Calculated properties

Calculations on ZnTlAlS3Te (P1, triclinic) with r2SCAN+rVV10 yield a me* of 0.23 m_e. With HSE06, we obtain for GeSn3S7Se (P3m1, trigonal) a me* of 0.53 m_e. With PBEsol+D3, we obtain for KTlS (P3m1, trigonal) a me* of 0.28 m_e. With PBEsol, we obtain for Be2ZnSe2Te (I-4m2) a me* of 0.38 m_e. With PBEsol, we obtain for NaCaP (P4/nmm, tetragonal) a me* of 0.24 m_e. With HSE06, we obtain for NaAgF2 (P63/mmc, hexagonal) a me* of 0.59 m_e. With r²SCAN, we obtain for AuAl3As2Se2 (P-4m2, tetragonal) a me* of 0.13 m_e. With WC, we obtain for Ga4TeS3Se2 (Cm, monoclinic) a me* of 0.45 m_e. With r²SCAN, we obtain for AgCuCo2O4 (P-6m2) a me* of 0.71 m_e. With r²SCAN, we obtain for Ga4AlP5 (R3m) a me* of 0.35 m_e. With r2SCAN+D3(BJ), we obtain for AuAlS2 (Pccm) a me* of 0.35 m_e. With PBEsol, we obtain for AgBiF4 (I41/amd) a me* of 1.10 m_e. Calculations on Cs2PtF2Br2 (Pmm2, orthorhombic) with r²SCAN yield a me* of 1.25 m_e. With LDA, we obtain for MgIn2GeN4 (Pm) a me* of 0.09 m_e. With r²SCAN, we obtain for LaGd2Al3Te6 (P1) (remark: doubtful: the gap is so narrow that the bands may be inverted) a me* of 0.07 m_e. With PBEsol, we obtain for Al5P2AsSb2 (R3m, rhombohedral) (remark: doubtful: the gap is so narrow that the bands may be inverted) a me* of 0.35 m_e.